Crystal; Case; Theory; Remark; Energy of the reaction end point, taking the isolated charge-neutral passivated site plus H₂O(g) as zero [eV]
trivalent silicon defect bonded to three oxygen atoms near the SiO₂/Si(001) interface in model 2; 2.6 Å into the amorphous SiO2 from interface 1, total charge 0, reaction: Si-H + H2O → Si-OH + H2; r²SCAN+rVV10; "one path at one site in one model; the products have a lower arrangement; not checked against measurements"; -1.26
Si dangling bond back-bonded to three O atoms near the interface of SiO₂ on Si₀.₇₅Ge₀.₂₅(001) strained to Si; 3.6 Å into the amorphous SiO2 from interface 2, total charge 0, reaction: Si-H + H2O → Si-OH + H2; RPBE; "one path at one site in one model; the products have a lower arrangement; not checked against measurements"; -0.12
a Si dangling bond (backed by three C) near the interface of SiO2 on the polar faces of 4H-SiC; 0.8 Å into the 4H-SiC from interface 1, the Si face, (0001), of 4H-SiC against SiO2, total charge 0, reaction: Si-Cl + H2O → Si-OH + HCl; r2SCAN meta-GGA; "one path at one site in one model; an end point may not be fully relaxed; the path dips below its end; not checked against measurements"; -0.32
threefold-coordinated Si atom bonded to two Ge and one O close to the interface between a HfO₂/SiO₂ bilayer and Si₀.₇₅Ge₀.₂₅(001) epitaxially strained to Si; 0.4 Å into the Si0.75Ge0.25 from interface 4, the lower (001) face of Si0.75Ge0.25 against SiO2, total charge 0, reaction: Si-H + H2O → Si-OH + H2; HSE06 hybrid DFT; "one path at one site in one model; the products have a lower arrangement; not checked against measurements"; -0.17